First-principles data

crystal & symmetry & case & method & remark & specific surface energy [J m-2] \\
\hline
Fe3Co4Ga & R-3m & (01-15) surface & r2SCAN & - & 2.63 \\
InTi$_{3}$C$_{4}$ & Pm$\bar{3}$m, no. 221 & (2 1 1) surface & r2SCAN & - & 0.88 \\
Mg2SnSiN4 & I-42m & (110) surface & r2SCAN & may be polar & 2.30 \\
half-Heusler SnNiZr & - & (3 3 1) surface, spin polarisation off & r2SCAN & may be polar & 2.08 \\
Sr2La2O5 & C2/c & (011) surface & r2SCAN & - & 1.01 \\
Si$_{7}$C & P$\bar{4}$3m, no. 215 & (3 1 0) surface & r2SCAN & - & 1.27 \\
Al$_{2}$BeSiN$_{4}$ & I$\bar{4}$2m, no. 121 & (1 1 0) surface & r2SCAN+rVV10 & - & 2.77 \\
Ti3C2N & Immm & (010) surface & r2SCAN & - & 1.60 \\